{"formula": "CoPt", "sg": "P63/mmc", "case": "spins alternating (0001) planes", "xc": "TPSS", "remark": "doubtful: it includes the strain energy of another functional's geometry", "ΔE vs. the FM-initialized calculation [meV per Co atom]": 119.3}